Simulation summary

PBEsol predicts that NbTaN2 (P-3m1) (on the lattice of HfTaN2) has an average nearest-neighbor distance of 2.241 angstrom and a ⟨d⟩ from the Nb site to its 6 NNs of 2.274 angstrom.